crystal; symmetry; system; functional; result
CaLa2O4; Fd-3m; -; r2SCAN; bulk modulus 96 GPa
orthorhombic BaCa₂Hg₄; Immm, no. 71; -; r2SCAN; volume 29.7 Å³/atom
cubic CaSiSe₃; Pm-3m, no. 221; -; HSE06; theoretical band gap 0.00 eV
rhombohedral Y₃AlTe₆; R-3, no. 148; at 2 GPa; evGW@r2SCAN; theoretical smallest direct gap 2.018 eV